Calculated properties

MoNi2Ir (space group I-4m2); r2SCAN; plasma frequency 4.83 eV; rms Fermi velocity 3.80 ×10⁵ m/s; resistivity times mean free path 8.60 ×10⁻¹⁶ Ω m²; lowest plasma frequency 4.57 eV; highest plasma frequency 4.95 eV; resistivity times mean free path along best axis 8.47 ×10⁻¹⁶ Ω m²
Zr5P2Se4 (space group R-3m); r2SCAN+rVV10; plasma frequency 2.21 eV; rms Fermi velocity 3.71 ×10⁵ m/s; resistivity times mean free path 47.3 ×10⁻¹⁶ Ω m²; lowest plasma frequency 0.84 eV; highest plasma frequency 2.65 eV; resistivity times mean free path along best axis 34.4 ×10⁻¹⁶ Ω m²
ScZrN2 (space group P4/mmm); r2SCAN; plasma frequency 6.53 eV; rms Fermi velocity 9.43 ×10⁵ m/s; resistivity times mean free path 11.1 ×10⁻¹⁶ Ω m²; lowest plasma frequency 6.50 eV; highest plasma frequency 6.55 eV; resistivity times mean free path along best axis 11.0 ×10⁻¹⁶ Ω m²
HfZr4O (space group C2/c); r2SCAN; plasma frequency 2.13 eV; rms Fermi velocity 2.63 ×10⁵ m/s; resistivity times mean free path 30.7 ×10⁻¹⁶ Ω m²; lowest plasma frequency 1.81 eV; highest plasma frequency 2.59 eV; resistivity times mean free path along best axis 21.4 ×10⁻¹⁶ Ω m²
Ti2V2Ga3 (space group Cmmm); r2SCAN; plasma frequency 3.84 eV; rms Fermi velocity 3.42 ×10⁵ m/s; resistivity times mean free path 12.3 ×10⁻¹⁶ Ω m²; lowest plasma frequency 3.03 eV; highest plasma frequency 4.73 eV; resistivity times mean free path along best axis 9.28 ×10⁻¹⁶ Ω m²
HfFeZn11 (space group C2/m); r2SCAN; plasma frequency 2.97 eV; rms Fermi velocity 4.12 ×10⁵ m/s; resistivity times mean free path 25.1 ×10⁻¹⁶ Ω m²; lowest plasma frequency 2.43 eV; highest plasma frequency 3.75 eV; resistivity times mean free path along best axis 17.1 ×10⁻¹⁶ Ω m²
Sc2Rh5SiB2 (space group P4/mbm); r2SCAN; plasma frequency 3.22 eV; rms Fermi velocity 5.15 ×10⁵ m/s; resistivity times mean free path 25.1 ×10⁻¹⁶ Ω m²; lowest plasma frequency 1.36 eV; highest plasma frequency 5.24 eV; resistivity times mean free path along best axis 9.73 ×10⁻¹⁶ Ω m²
Eu2Mo3O10(SeO3)2·H2O (space group P2_1/m); r2SCAN; plasma frequency 0.20 eV; rms Fermi velocity 0.42 ×10⁵ m/s; resistivity times mean free path 710 ×10⁻¹⁶ Ω m²; lowest plasma frequency 0.07 eV; highest plasma frequency 0.24 eV; resistivity times mean free path along best axis 528 ×10⁻¹⁶ Ω m²
Pd3Pt4Ge (space group I4/mmm); r2SCAN; plasma frequency 3.51 eV; rms Fermi velocity 2.51 ×10⁵ m/s; resistivity times mean free path 12.1 ×10⁻¹⁶ Ω m²; lowest plasma frequency 2.60 eV; highest plasma frequency 3.89 eV; resistivity times mean free path along best axis 9.86 ×10⁻¹⁶ Ω m²
ScMgSn (space group P4/nmm); r2SCAN; plasma frequency 2.65 eV; rms Fermi velocity 3.53 ×10⁵ m/s; resistivity times mean free path 25.4 ×10⁻¹⁶ Ω m²; lowest plasma frequency 2.01 eV; highest plasma frequency 2.93 eV; resistivity times mean free path along best axis 20.9 ×10⁻¹⁶ Ω m²
La3TiBi5 (space group P6_3/mcm); r2SCAN+rVV10; plasma frequency 3.01 eV; rms Fermi velocity 5.35 ×10⁵ m/s; resistivity times mean free path 35.1 ×10⁻¹⁶ Ω m²; lowest plasma frequency 1.90 eV; highest plasma frequency 4.47 eV; resistivity times mean free path along best axis 18.8 ×10⁻¹⁶ Ω m²
In3Te (space group Imm2); r2SCAN+rVV10; plasma frequency 5.28 eV; rms Fermi velocity 9.97 ×10⁵ m/s; resistivity times mean free path 18.5 ×10⁻¹⁶ Ω m²; lowest plasma frequency 4.41 eV; highest plasma frequency 5.99 eV; resistivity times mean free path along best axis 15.1 ×10⁻¹⁶ Ω m²
ScIrSi2 (space group Pnma); r2SCAN; plasma frequency 2.51 eV; rms Fermi velocity 5.07 ×10⁵ m/s; resistivity times mean free path 41.4 ×10⁻¹⁶ Ω m²; lowest plasma frequency 1.14 eV; highest plasma frequency 3.48 eV; resistivity times mean free path along best axis 24.0 ×10⁻¹⁶ Ω m²
Sc3GeN (space group Cmcm); r2SCAN; plasma frequency 3.37 eV; rms Fermi velocity 3.57 ×10⁵ m/s; resistivity times mean free path 18.6 ×10⁻¹⁶ Ω m²; lowest plasma frequency 1.43 eV; highest plasma frequency 5.18 eV; resistivity times mean free path along best axis 8.54 ×10⁻¹⁶ Ω m²